Calculated properties

| compound | system | theory | remark | result |
|---|---|---|---|---|
| gas-phase reaction TiH(NMe2)3 → Ti(NMe2)3 + H | - | ωB97M(2)//PBE0-D3(BJ) | not checked against measurements | bond dissociation energy at 298 K (as an enthalpy) 292.8 kJ mol⁻¹ |
| cubic AlAs | Ta dopant on an Al site, neutral, 2 unpaired electrons | HSE06 (partly with r²SCAN force constants) + T-matrix | not checked against measurements; leaves out scattering by the defect's spin or reorientation | phonon frequency at the scattering resonance 1.8 THz |
| pristine free-standing hexagonal SiO2 bilayer with one He atom on it | at the transition state for passing through | r²SCAN+rVV10 | - | maximum guest harmonic frequency in the rigid-sheet approximation 274 1/cm; 2nd highest harmonic wavenumber of the guest with the sheet frozen 253 1/cm; imaginary vibrational frequency along the pathway with the membrane atoms frozen 115 1/cm |
| Sc substituting for Al at the coincidence interface of Al3Sc(111) with Ta-terminated WC-type TaN(0001) | substituting for Al 1.1 Å from the interface plane, one antisite atom per 0.87 nm², matched at 1:4 surface cells, rotated by 0°, TaN strained by -1.6% and -1.6% | r2SCAN meta-GGA | not checked against measurements; an idealized interface, with no sites tried inside the TaN | energy change on moving the solute from a substitutional site in bulk Al3Sc to the segregation site 0.13 eV |